Computed values

r2SCAN gives the (101̄) face of Zr₅NbC₆ [C2/m] a specific surface energy of 1.6 J/m^2.